DFT results

In the lab, CuInSe2 (I-42d) shows a formation enthalpy of -200 kJ/mol. chalcopyrite CuInSe2 (I-42d) was studied in DFT-r2SCAN, where its ΔEf equals -0.56 eV per atom.